| Compound | Case | Method | Remark | Result |
|---|---|---|---|---|
| RuF adsorbed on the Al/Ru termination of RuAl(110) | - | RPBE//rev-vdW-DF2 | the same calculation in rev-vdW-DF2 missed its lab check | formation energy relative to Ru(s), HF(g) and H$_{2}$(g) 0.44 eV |
| nitrogen incorporated in place of oxygen in an amorphous Ga-Zn-O network (Ga-to-Zn ratio of 1 to 1) | 7-site average, defect anion coordination 2 Ga + 2 Zn, E$_{F}$ = E$_{C}$, chemical potentials from ½N$_{2}$ and ½O$_{2}$ | HSE | a learned potential made the glass; not checked against measurements, and a related check on crystals missed | energy of formation for charge state -1 3.32 eV |
| SiH3SiH2 adsorbed on Ru(0001) precovered with 5.9 Cl per nm² | 1.02 nm² cell | rev-vdW-DF2 | this method missed its lab check on clean surfaces; an adsorbate has partly split | formation energy ΔE$_{f}$ with respect to gaseous SiH$_{4}$ and H$_{2}$ -2.79 eV |
| oxygen vacancy near the HfO$_{2}$/GaN(0001) interface | N-face (000$\bar{1}$) GaN/a-HfO$_{2}$ interface 2, site 2.1 Å into the HfO$_{2}$, bonded to 3 Hf, E$_{F}$ = E$_{VBM}$ of GaN, μ from O$_{2}$ molecules | r²SCAN | one site in one model; not checked against measurements | formation energy for a defect charge of +1 4.39 eV; formation energy for a defect charge of 0 6.75 eV |